Computed values

HSE06@PBE predicts that Cd2MgZnTe4 (P2221, #17) (SL with (m, n) = (2, 2)) has a calculated band gap of 2.01 eV.
DFT-PBE predicts that platinum has a density of states within about 0.4 eV of the Fermi level of 1.545 states/eV per atom.
rigid-ion Morse (force field) gives SiGeO4 (Pmma) (2 + 2 superlattice) a volume of 18.9 Å³ per atom.
DFT-PBEsol gives InSn (P4/mmm, #123) (SL with (m, n) = (3, 3)) a calculated band gap of 0.00 eV. Measurements on InSn (phase not stated) find a band gap of 0 eV (a metal, no gap).
DFT-r2SCAN gives SrPd2AsSb (I4mm, #107) a density of states within about 0.4 eV of the Fermi level of 0.401 states/eV per atom.
PBEsol+SOC predicts that aluminium has a density of states within about 0.4 eV of the Fermi level of 0.399 states/eV per atom.
MS2 gives Na2Sb2S3Te (Cm, #8) (remark: doubtful: it includes the strain energy of another functional's geometry) a formation energy of -0.63 eV per atom.
DFT (LDA) predicts that Li2Mg2BiAs (Pmm2, #25) (SL with (m, n) = (3, 3)) has a density of states within about 0.4 eV of the Fermi level of 0.140 states/eV per atom.
PET-MAD-S 1.6 (machine-learned potential) predicts that ZnCdTi2C2Se2 (Pmm2, #25) (SL with (m, n) = (1, 1)) has a bulk modulus of 88 GPa.
HSE06@PBE gives an atomically thin sheet of Sb2SeTe2 (180°-twisted bilayer, Se-on-Te stacking) (remark: doubtful) an electron affinity of 3.81 eV.
PBE+D3(BJ) gives an atomically thin sheet of hafnium(IV) sulfide (two monolayers stacked with a 180° twist, sulfur above sulfur) a binding energy of the two layers of 0.263 J/m².
PW91 gives Mg2AuAgZnCd (P3m1) (2 + 2 superlattice) a density of states within about 0.4 eV of the Fermi level of 0.274 states/eV per atom.
PBE+D3(BJ) gives an atomically thin sheet of Bi2Se2Te (bilayer, parallel stacking, Se over Te) a calculated smallest direct gap of 0.725 eV.
DFT-PBEsol gives EuSrAgAuAs2 (P3m1) (1 + 1 superlattice) a density of 8.256 g/cm³, a mean distance to the nearest neighbour of 2.799 Å, a lattice constant a of 4.452 Å, a lattice constant c of 8.136 Å, a mean distance from Ag to its 3 nearest neighbours of 2.570 Å and a mean distance from Au to its 3 nearest neighbours of 2.571 Å.
DFT-PBE predicts that IrCo2Pt (C2/m, #12) has a density of states within about 0.4 eV of the Fermi level of 1.192 states/eV per atom, a spin polarisation near the Fermi level of -36.41 % and a largest spin moment on one atom of 1.879 μB.
DFT-PBEsol gives HfZrSn2O8 (C222) (remark: doubtful) a hole mass (harmonic mean over directions) of 2.048 m_e.
DFT (LDA) predicts that an atomically thin sheet of platinum disulphide (two monolayers stacked with a 180° twist, sulfur above sulfur) has an electron affinity of 5.00 eV.
DFT-PBEsol gives an atomically thin sheet of MoSeTe (180°-twisted bilayer, Se-on-Te stacking) a calculated band gap of 0.78 eV.
RPBE predicts that TaNbAsP (Pmm2, #25) (SL with (m, n) = (2, 2)) has a volume of 17.2 Å³ per atom.
DFT-r2SCAN predicts that CsSnBr2Cl (P4/mmm, #123) has a volume of 38.1 Å³ per atom.
PBE+D3(BJ) predicts that an atomically thin sheet of InGaSe2 (180°-twisted bilayer, Se-on-In stacking) (remark: doubtful) has an electron affinity of 4.72 eV.
DFT (LDA) predicts that ZrTiSe4 (P-3m1, #164) (SL with (m, n) = (2, 2)) has a density of states within about 0.4 eV of the Fermi level of 0.293 states/eV per atom.
DFT-r2SCAN predicts that Ta2TiCN2 (Pm, #6) has a volume of 11.3 Å³ per atom.
SCAN gives cesium thallium trichloride (Fm-3m, #225) a hole mass (harmonic mean over directions) of 0.588 m_e.
HSE03 predicts that a sheet of TiS2 has a calculated smallest direct gap of 0.955 eV.
rev-vdW-DF2 gives an atomically thin sheet of molybdenum(IV) telluride (parallel-stacked bilayer, Te on top of Te) an electron affinity of 4.02 eV.
HSEsol predicts that an atomically thin sheet of dibismuth tritelluride has an electron affinity of 4.36 eV.
r2SCAN+D3(BJ) gives an atomically thin sheet of SnZnTe2 (bilayer, one layer rotated by 180°, Te at the hollow site) a binding energy of the two layers of 0.268 J/m².
WC gives Cd3ZnS2Se2 (Pm) a mean electron effective mass of 0.09 electron masses.
HSE06@PBE predicts that HCdOCl (P63mc, #186) has a calculated band gap of 3.98 eV.
DFT-PBEsol gives rutile hafnium(IV) oxide a formation energy of -3.63 eV per atom. Measurements on HfO2 (phase not stated) find a formation enthalpy of -271 kcal/mol (298 K).
MEAM (force field) gives MnFe2Co (P-6m2, #187) a bulk modulus of 178 GPa.